First-principles data

r2SCAN run on LiLaPtSn (F-43m) finished: electron effective mass = 0.53 m0
HISS run on orthorhombic Cs2Na2HfTe4 (C222) finished: electron effective mass = 1.02 m0
mBJ run on BaSrZnSeO6 (F-43m) finished: electron effective mass = 0.32 m0
r2SCAN+SOC run on CsHTe3 (P21) (remark: doubtful) finished: electron effective mass = 0.56 m0
TASK run on monoclinic HgCd2STe2 (C2) finished: electron effective mass = 0.32 m0
mBEEF run on trigonal MoCdInF6 (P312) finished: electron effective mass = 0.74 m0
r2SCAN+D3(BJ) run on CuAu-type CuGaS2 finished: electron effective mass = 0.17 m0 [measured: CuGaS2 (I-42d): electron mass 0.13 m_e (phase-shift-difference)]
LDA run on monoclinic Na2CdGeSe2S2 (C2) finished: electron effective mass = 0.44 m0
r2SCAN run on orthorhombic SnZn4Se5 (Imm2) finished: electron effective mass = 0.72 m0
PBEsol run on tetragonal Be2CuInTe4 (I-42m) finished: electron effective mass = 0.32 m0
PBEsol+D3(BJ) run on orthorhombic HgZn4Se4Te (Imm2) finished: electron effective mass = 0.07 m0
vdW-DF2 run on orthorhombic GaTaO4 (Cmmm) finished: electron effective mass = 0.55 m0
AK13 run on monoclinic InSbV2O8 (P2) finished: electron effective mass = 2.36 m0
HSE06+D3(BJ) run on monoclinic Sb2OSe2 (C2/m) (remark: doubtful) finished: electron effective mass = 0.26 m0
r2SCAN run on orthorhombic KYLuF7 (Amm2) finished: electron effective mass = 0.59 m0
LDA run on cubic NbPtIn (F-43m) finished: electron effective mass = 0.12 m0
r2SCAN run on trigonal Ba3CaFe2O9 (P-3m1) (remark: not the ground state) finished: electron effective mass = 0.59 m0
r2SCAN run on rhombohedral LiGaSn2O6 (R3) finished: electron effective mass = 0.29 m0
r2SCAN run on monoclinic Mg2Pb2PAs3 (C2) finished: electron effective mass = 0.04 m0
r2SCAN-L run on triclinic AgAlCOCl4 (P-1) (remark: doubtful) finished: electron effective mass = 5.66 m0
r2SCAN+SOC run on cubic TaInF6 (Fm-3m) finished: electron effective mass = 3.90 m0
WC run on monoclinic Li2CdSnS3Se (Cm) finished: electron effective mass = 0.22 m0
PBEsol run on tetragonal ScNbO4 (I41/a) finished: electron effective mass = 1.77 m0
PBEsol run on tetragonal Be2Cd2STe3 (P-4m2) finished: electron effective mass = 0.13 m0